[r2SCAN+rVV10] amorphous Si3N4 (NH2: 4.3 nm⁻², NH: 4.3 nm⁻²), surface Si atom (bonded to 3 N, and to O of the adsorbate; 2.3 Å below the adsorbate-free surface's top heavy atom) beside reacted Mo(CO)6 (turned into C6H2MoNO6 (with NH2 from the slab, on Si)), coverage 0.86 per nm² (remark: one small patch, and a learned potential made the glass; the surface is metastable, as it has a lower form; other products may be lower): shortest bond length Si-N = 1.68 Å, longest bond length Si-N = 1.70 Å, bond length Si-O (to the adsorbate) = 1.67 Å